Simulation summary

Crystal, System, Theory, Remark, Result
hafnium–thallium neutral-atom pair in isolation, "lowest state identified, atoms colliding head-on, vs. initial relative kinetic energy", scalar-relativistic PBE0, "not checked against measurements; lacks spin-orbit coupling, which matters here", internuclear separation at closest approach for E = 1 eV 2.227 Å; internuclear separation at closest approach for E = 3 eV 2.082 Å; internuclear separation at closest approach for E = 10 eV 1.842 Å; internuclear separation at closest approach for E = 30 eV 1.576 Å; internuclear separation at closest approach for E = 100 eV 1.272 Å
an isolated pair of neutral Re and Os atoms, "lowest electronic state found, head-on collision, by centre-of-mass energy", scalar-relativistic LDA, not checked against measurements, internuclear separation at closest approach for E = 300 eV 0.987 Å; internuclear separation at closest approach for E = 1000 eV 0.763 Å; internuclear separation at closest approach for E = 3000 eV 0.581 Å